## the gas-phase dissociative electron attachment e⁻ + GeCl3(hfac) → GeCl2(hfac) + Cl⁻, hfac: hexafluoroacetylacetonato
r2SCAN-D4//ωB97X-D3(BJ) results
remark: not checked against measurements
thermochemical onset at 0 K: -0.78 eV

## gas-phase ion-pair formation e⁻ + Rh(iPr-amd)(C2H4) → Rh(C2H4)⁺ + iPr-amd⁻ + e⁻, iPr-amd: N,N'-diisopropylacetamidinato
PBE0-D3(BJ)//ωB97X-D3(BJ) results
remark: not checked against measurements
thermochemical onset at 0 K: 8.43 eV

## gas-phase dissociative electron attachment e⁻ + BMe2(StBu) → BMe(StBu)⁻ + CH3
CCSD(T)//ωB97X-D3(BJ) results
remark: not checked against measurements
thermochemical onset at 0 K: 3.59 eV

## gas-phase dissociative ionization e⁻ + Co(NH2)(cod) → Co(NH2)⁺ + cod + 2 e⁻, cod: 1,5-cyclooctadiene
B2GP-PLYP-D3(BJ)//ωB97X-D3(BJ) results
remark: not checked against measurements; spin-contaminated
thermochemical onset at 0 K: 9.05 eV

## gas-phase electron–NbF$_5$(AsH$_3$) collision process yielding the NbF$_4$(AsH$_3$)⁺ fragment ion, a neutral F atom and 2 free electrons
CCSD(T)//ωB97X-D3(BJ) results
remark: not checked against measurements
thermochemical onset at 0 K: 12.70 eV

## gas-phase electron–WClBr$_4$ collision process yielding the WClBr$_3$⁺ fragment ion, a neutral Br atom and 2 free electrons
CCSD(T)//ωB97X-D3(BJ) results
remark: not checked against measurements; some of this molecule's thresholds have a large triples correction
thermochemical onset at 0 K: 9.90 eV

## gas-phase dissociative electron attachment e⁻ + WCl5(NCMe) → WCl4(NCMe)⁻ (rearranged) + Cl, NCMe: acetonitrile
r2SCAN-D4//ωB97X-D3(BJ) results
remark: not checked against measurements
thermochemical onset at 0 K: 0.55 eV

## gas-phase dissociative ionization e⁻ + BCl(NMe2) → BCl + NMe2⁺ (rearranged) + 2 e⁻
r2SCAN-D4//ωB97X-D3(BJ) results
remark: not checked against measurements
thermochemical onset at 0 K: 9.85 eV

## gas-phase dissociative ionization e⁻ + Y(vinyl)3 → Y(vinyl)2 + C2H3⁺ + 2 e⁻
ωB97M-V//ωB97X-D3(BJ) results
remark: not checked against measurements
thermochemical onset at 0 K: 12.05 eV

## the gas-phase dissociative ionization e⁻ + MnCp(CO)2(CNMe) → Mn(CO)2(CNMe)⁺ + Cp + 2 e⁻, CNMe: methyl isocyanide
PBE0-D3(BJ)//ωB97X-D3(BJ) results
remark: the double hybrid and the other functionals disagree
thermochemical onset at 0 K: 9.88 eV

## gas-phase dissociative electron attachment e⁻ + Mn(OH)(acac) → Mn(acac) + OH⁻, acac: acetylacetonato
B2GP-PLYP-D3(BJ)//ωB97X-D3(BJ) results
remark: not checked against measurements
thermochemical onset at 0 K: 2.62 eV

## gas-phase dissociative ionization e⁻ + MoO2(NH2)(iPr-amd) → MoO(NH2)(iPr-amd) + O⁺ + 2 e⁻, iPr-amd: N,N'-diisopropylacetamidinato
B2GP-PLYP-D3(BJ)//ωB97X-D3(BJ) results
remark: not checked against measurements
thermochemical onset at 0 K: 19.72 eV

## gas-phase dissociative ionization e⁻ + Sc(OH)(OEt)2 → Sc(OEt)2⁺ + OH + 2 e⁻
CCSD(T)//ωB97X-D3(BJ) results
remark: not checked against measurements
thermochemical onset at 0 K: 11.14 eV

## gas-phase dissociative electron attachment e⁻ + ScCl3(OMe2) → ScCl2(OMe2)⁻ (as loosely held pieces) + Cl
r2SCAN-D4//ωB97X-D3(BJ) results
remark: not checked against measurements; another form is lower in this method
thermochemical onset at 0 K: 5.14 eV

## gas-phase dissociative electron attachment e⁻ + AlMe2(hmds) → AlMe(hmds) + CH3⁻, hmds: bis(trimethylsilyl)amido
PBE0-D3(BJ)//ωB97X-D3(BJ) results
remark: not checked against measurements
thermochemical onset at 0 K: 3.54 eV

## gas-phase dissociative ionization e⁻ + P(NH2)(OtBu)2 → P(NH2)(OtBu) + OtBu⁺ (rearranged) + 2 e⁻
r2SCAN-D4//ωB97X-D3(BJ) results
remark: not checked against measurements
thermochemical onset at 0 K: 9.52 eV

## gas-phase dissociative ionization e⁻ + VEt3(OH) → VEt3⁺ (rearranged) + OH + 2 e⁻
ωB97M-V//ωB97X-D3(BJ) results
remark: not checked against measurements
thermochemical onset at 0 K: 10.61 eV

## the gas-phase dissociative ionization e⁻ + Pd(NH2)(hfac) → Pd(NH2) + hfac⁺ (rearranged) + 2 e⁻, hfac: hexafluoroacetylacetonato
B2GP-PLYP-D3(BJ)//ωB97X-D3(BJ) results
remark: not checked against measurements
thermochemical onset at 0 K: 13.42 eV

## gas-phase dissociative electron attachment e⁻ + BMe2(dmae) → BMe2⁻ + dmae, dmae: 2-dimethylaminoethoxo
CCSD(T)//ωB97X-D3(BJ) results
remark: not checked against measurements
thermochemical onset at 0 K: 5.93 eV

## the gas-phase dissociative ionization e⁻ + Co(NH2)(iPr-amd) → Co(NH2) + iPr-amd⁺ (rearranged) + 2 e⁻, iPr-amd: N,N'-diisopropylacetamidinato
PBE0-D3(BJ)//ωB97X-D3(BJ) results
remark: not checked against measurements
thermochemical onset at 0 K: 9.52 eV

## gas-phase electron–AsCl$_2$(NiPr$_2$) collision process yielding the AsCl(NiPr$_2$)⁺ fragment ion, a neutral Cl atom and 2 free electrons
B2GP-PLYP-D3(BJ)//ωB97X-D3(BJ) results
remark: not checked against measurements
thermochemical onset at 0 K: 9.73 eV

## the gas-phase dissociative ionization e⁻ + Y(NMe2)3 → Y(NMe2)2⁺ + NMe2 + 2 e⁻
PBE0-D3(BJ)//ωB97X-D3(BJ) results
remark: not checked against measurements
thermochemical onset at 0 K: 8.51 eV

## gas-phase ion-pair formation e⁻ + PGMEA → CH3OCH2CH(O)CH3⁻ + CH3CO⁺ + e⁻, parent molecule: 1-methoxy-2-propyl acetate
CCSD(T)//ωB97X-D3(BJ) results
remark: not checked against measurements
thermochemical onset at 0 K: 9.20 eV

## electron-impact ion-pair formation from gas-phase GaCl$_2$(NiPr$_2$) yielding GaCl$_2$⁻ and rearranged NiPr$_2$⁺
PBE0-D3(BJ)//ωB97X-D3(BJ) results
remark: not checked against measurements
thermochemical onset at 0 K: 4.66 eV

## gas-phase dissociative electron attachment e⁻ + CrO2H(NMe2) → CrO2(NMe2)⁻ + H
CCSD(T)//ωB97X-D3(BJ) results
remark: not checked against measurements; some of this molecule's thresholds have a large triples correction
thermochemical onset at 0 K: 0.90 eV

## gas-phase dissociative electron attachment e⁻ + GeCl3(OEt) → GeCl3 + OEt⁻
CCSD(T)//ωB97X-D3(BJ) results
remark: not checked against measurements
thermochemical onset at 0 K: 2.19 eV

## gas-phase dissociative electron attachment e⁻ + Ni(OH)(iPr-amd) → Ni(iPr-amd) + OH⁻, iPr-amd: N,N'-diisopropylacetamidinato
PBE0-D3(BJ)//ωB97X-D3(BJ) results
remark: not checked against measurements
thermochemical onset at 0 K: 2.30 eV

## gas-phase electron-impact dissociative ionization of TiCl$_4$·py to neutral TiCl$_3$·py + Cl⁺, with 2 electrons outgoing, py: pyridine
B2GP-PLYP-D3(BJ)//ωB97X-D3(BJ) results
remark: not checked against measurements
thermochemical onset at 0 K: 16.11 eV

## gas-phase dissociative ionization e⁻ + Pt(MeCp)Me2(NH2) → Pt(MeCp)Me2 + NH2⁺ + 2 e⁻
PBE0-D3(BJ)//ωB97X-D3(BJ) results
remark: not checked against measurements
thermochemical onset at 0 K: 13.16 eV

## the gas-phase ion-pair formation e⁻ + Ni(NMe2)2 → Ni(NMe2)⁻ + NMe2⁺ (rearranged) + e⁻
CCSD(T)//ωB97X-D3(BJ) results
remark: not checked against measurements; a ground state's spin is unsure
thermochemical onset at 0 K: 7.93 eV

## gas-phase dissociative electron attachment e⁻ + In(MeCp)Me → In(MeCp) + CH3⁻
CCSD(T)//ωB97X-D3(BJ) results
remark: not checked against measurements
thermochemical onset at 0 K: 0.13 eV

## gas-phase ion-pair formation e⁻ + NiMe2(cod) → NiMe(cod)⁺ + CH3⁻ + e⁻, cod: 1,5-cyclooctadiene
PBE0-D3(BJ)//ωB97X-D3(BJ) results
remark: not checked against measurements; a ground state's spin is unsure
thermochemical onset at 0 K: 8.11 eV